Calculated properties

r²SCAN with HSE06 band edges run on Li6Ho(BO3)3 in P21/c, monoclinic, Li_Ho center (remark: further charges may be stable) finished: emission width at 300 K (electron capture at charge -1) = 0.87 eV
r²SCAN+rVV10 with HSE06 band edges run on Ba2OSe in Pmn21, orthorhombic, O_Se center finished: emission width at 300 K (electron capture at charge +1) = 0.48 eV